Simulation summary

With r2SCAN+rVV10, we obtain for α-ThSi2-type lanthanum digermanide a spin polarisation of the current, negative for the minority spin of 0.0 %, a root-mean-square Fermi velocity of 6.74 10⁵ m/s, a lowest plasma frequency of any direction of 4.05 eV, a resistivity times mean free path of 18.4 10⁻¹⁶ Ω m², a resistivity times mean free path, along the best axis of 15.7 10⁻¹⁶ Ω m² and a resistivity times mean free path, along the worst axis of 20.1 10⁻¹⁶ Ω m².
With r2SCAN+rVV10, we obtain for Ba2AgAuP2 [P-6m2] a formation energy of -0.96 eV/atom.